First-principles data

Al1 Ga5 In1 Sb7 in Cm, monoclinic, dopants on mutually distant sites by mBEEF (remark: doubtful: it includes the strain energy of another functional's geometry) → interaction energy of the pair (negative for attraction) -0.024 eV
In7 P8 Y1 in P4/mmm, tetragonal, dopants on mutually distant sites by PET-MAD-S 1.6 (machine-learned potential) → interaction energy of the pair (negative for attraction) -0.258 eV